First-principles data

formula, symmetry, case, method, remark, result, measured
Zn3Pb2BaO6, "C2, no. 5", -, DFT-PBEsol, doubtful, mean electron mass 0.81 m_e, -
monoclinic ZrO2, "P21/c, no. 14", "(001) facet, 8.0 Å thick", DFT-PBE, -, electron affinity 3.20 eV, ZrO2 (phase not stated): electron affinity 2.4 eV
GaLiAsI, "R3m, no. 160", "(11-20) facet, 12.4 Å thick", DFT (r2SCAN), -, ionization energy 5.24 eV, -
GaBSb2, "R3m, no. 160", -, DFT-PBEsol, -, density of states within about 0.4 eV of the Fermi level 0.082 states/eV per atom, -
TiTa3, "Fm-3m, no. 225", -, DFT-PBE, -, density 13.65 g/cm³; mean distance to the nearest neighbour 2.858 Å; lattice constant a 6.599 Å; mean distance from Ta to its 8 nearest neighbours 2.858 Å; mean distance from Ti to its 8 nearest neighbours 2.858 Å, -
ordered ZrS1.5Se0.5, "P3m1, no. 156", "V_S^{0} (site 2 of 3), simulation box of 24 atoms", hybrid DFT (HSE06), "doubtful: the moment doesn't fit the electron count, so bands are partly filled on this k-mesh", calculated gap between filled and empty levels 0.000 eV; net spin moment of the cell 1.495 μB; largest spin moment on one atom 0.178 μB, -
ordered Mg3As1.5P0.5, "R-3m, no. 166", -, PW91, -, energy of formation -0.51 eV/atom, -
ordered HfVS1.5Se2.5, -, freestanding sheet, DFT-PBEsol, -, work function 5.39 eV, -